Cu2NF (P-4m2), neutral missing N atom, 32-atom cell | GGA-PBE | electronic density of states near the Fermi level (within about 0.4 eV): 0.380 states/eV per atom
WTe2, sheet | GGA-PBEsol | ionization potential: 4.75 eV